1. tetragonal Sc2AsPO8 (#119), (001) plane strained biaxially by +1.5%, remaining dimensions unchanged: r2SCAN meta-GGA CBM effective mass 0.90 m0
2. SnZnO2 (Cmc21), at 1 GPa: rev-vdW-DF2 CBM effective mass 0.23 m0
3. trigonal ZrTi2S6 (#164), constrained to the ZrSn2S6 lattice: PBE+rVV10L (remark: doubtful) CBM effective mass 0.42 m0
4. rhombohedral Ag3AsO3 (#161), biaxially strained by +2% in the (0001) plane: GGA-PBEsol CBM effective mass 1.57 m0
5. Sr3V2O8 (R-3m), -1.2% uniaxial strain along [0001]: r2SCAN meta-GGA CBM effective mass 2.19 m0
6. monoclinic TaNbO5 (#10), biaxially strained by +1% in the (100) plane: r2SCAN meta-GGA (remark: doubtful) CBM effective mass 0.69 m0
7. monoclinic Ge3Sn3N8 (#6): GGA-PBEsol CBM effective mass 0.16 m0
8. trigonal K3NaTe2O6 (#147), biaxially strained by -3.6% in the (0001) plane: optB86b-vdW CBM effective mass 1.16 m0
9. trigonal Hf3ZrS8 (#164), constrained to the Hf3TiS8 lattice: rev-vdW-DF2 CBM effective mass 0.61 m0
10. monoclinic ZrGeSi2O8 (#5), biaxially strained by -1.5% in the (100) plane: GGA-PBEsol CBM effective mass 0.67 m0
11. orthorhombic Ag2PbGeO4 (#40): GGA-PBEsol CBM effective mass 1.03 m0
12. rhombohedral NaSbTe2 (#166), uniaxially strained by +3.6% along [0001], zero transverse strain: GLLB-SC CBM effective mass 0.17 m0
13. trigonal CdZnS2 (#156): GGA-PBE CBM effective mass 0.14 m0
14. hexagonal WMoTe4 (#187), at 4.5 GPa: DFT-LDA CBM effective mass 0.38 m0
15. rhombohedral CdHgZn2Te4 (#160), biaxially strained by +1.5% in the (0001) plane: GGA-PBEsol (remark: doubtful: the gap is so narrow that the bands may be inverted) CBM effective mass 0.02 m0
16. tetragonal Ga5P2As3 (#119), uniaxially strained by +1% along [100], zero transverse strain: GGA-PBE CBM effective mass 0.04 m0